aqueous cleavage of the Hf-O bond of Hf(OH)3-OY(OH)2(H2O) (a cluster model of doped or mixed HfO2) by F⁻, 3 additional explicit waters, etchant concentration 1 mol/L, via initial coordination of the entering group to the metal | ωB97M-V/C-PCM//B3LYP-D4 (remark: this method missed its lab check; includes the metal's uptake of water; the metal may hold too few waters; forms with a further bridge, which can be much lower, were left out) | ΔG(separated reactants → reactant complex) at 25 °C -132.5 kJ mol⁻¹ | G_rel of the 1st TS (forming Hf–F bond, 25 °C, zero at separated reactants) -101.7 kJ mol⁻¹ | ΔG(separated reactants → intermediate) at 25 °C, with the bond still intact and a new ligand other than water on the metal -169.4 kJ mol⁻¹ | Gibbs energy of the Hf–O cleavage transition state (TS2) at 25 °C measured from the reactants at infinite separation -119.3 kJ mol⁻¹ | ΔG_PC relative to isolated reactants (T = 25 °C) -146.6 kJ mol⁻¹
surface-hydroxylated m-ZrO₂(1̄11) (4.5 OH_br/nm²), surface Zr atom (bonded to 6 O, and to O of the adsorbate; 1.3 Å below the adsorbate-free surface's top heavy atom) beside the adsorbed product of the step O-Hf(NMe2)3* + H2O → O-Hf(NMe2)2(OH)* + HNMe2 (earlier: Hf(NMe2)4 binds at O-H and loses NMe2 as HNMe2), adsorption density 0.75 nm⁻² | r2SCAN+rVV10 (remark: the product may have lower forms) | shortest Zr–O bond 2.06 angstrom | largest bonded Zr–O distance 2.24 angstrom | d(Zr–O_ads) 2.22 angstrom
adsorbate-free cubic-phase TaN(100) with structural distortion, C atom (bonded to 3 H and In, and to Ta of the surface; one of 2 alike) of intact adsorbed InMe3, adsorption density 0.65 nm⁻² | RPBE ΔSCF on r2SCAN+rVV10 geometries (remark: not checked against measurements; the thin slab distorts; the surface is metastable, as it has a lower form; the slab is probably too thin, so it may be 0.4 eV off; at best metastable, as a reacted form is lower) | work-function-corrected C 1s BE shift (adsorbate-free surface Φ added) relative to C coordinated to 3 H and one In in trimethylindium (TMI) vapor -1.54 eV
N on O's site with added H near the interface of amorphous Al2O3 on amorphous InGa3Zn2O8, 0.2 Å into the amorphous InGa3Zn2O8 from interface 1 | DFT-HSE06 (remark: one site in one model; includes a wider rearrangement of the stack; an unsure charge correction; the passivant doesn't stay bonded at the defect; its depth differs with its charge; not checked against measurements) | E_bind of H (isolated-atom reference, positive = stable against loss of the atom), E_F at mid-gap of amorphous InGa₃Zn₂O₈ 4.46 eV
cubic scandium(III) oxide in Ia3̄, interstitial Ar atom (Arᵢ) | r2SCAN with HSE06 band edges (remark: the carriers may be the host's own; a lower state may be missing; the guest may have taken a host atom's site; the host's gap may be too narrow; the carriers probably lie mostly on the host's atoms) | charge-state transition level (2+/0) referenced to the VBM 1.28 eV | charge-state transition level (2+/0) under the CBM 4.41 eV
aluminium in Fm3̄m, Si-H pair (Si on Al's site and interstitial H), 108-site supercell, pair separation 4.36 Å, 1 common host neighbor, H coordinated by 4 Al | RPBE on rescaled r2SCAN geometries (remark: not checked against measurements) | pair binding energy (positive when binding is favorable) 0.005 eV
bixbyite indium sesquioxide, Mg–Mo defect pair (Mg(In)–Mo(In)), charge +2, on the In site with 6 O at 2.18 Å and the In site with 6 O at 2.13 to 2.23 Å, atom: Mg with 6 O at 2.03 to 2.51 Å, part of the defect | DFT-r2SCAN | Mg Bader charge q (ground state) 1.70 e
fcc Cu Σ5 (001) twist grain boundary containing Au, Γ = 1/0.64 atoms/nm² | DFT-PBEsol (remark: only its sign in r2SCAN was checked against measurements) | Rice-Wang ΔW_sep per solute, most favorable free-surface site on either side of the fracture (< 0 embrittling) -0.05 eV